We ran TASK on O vacancy with added H near the amorphous SiO₂/amorphous InGaZnO₄ interface (model 2) (at a depth of 2.1 Å in amorphous InGaZnO₄ from interface 2) (remark: one site in one model; the glass itself may hold the carrier; the passivant doesn't stay bonded at the defect; its depth differs with its charge; the same calculation in HSE06 missed its lab check) and found that its (+3/+1) charge transition level above the a-InGaZnO₄ VBM is 2.16 eV.

We ran HISS on oxygen interstitial close to the amorphous Al₂O₃/amorphous InGaZnO₄ interface (on the a-InGaZnO₄ side, 0.5 Å from interface 1, bonds: 1 O at charge +2, 2 Ga and 1 Zn at charge -2) (remark: one site in one model; the same calculation in HSE06 missed its lab check) and found that its (+2/+1) charge transition level above the a-InGaZnO₄ VBM is 1.49 eV and its (+1/0) charge transition level above the a-InGaZnO₄ VBM is 1.68 eV.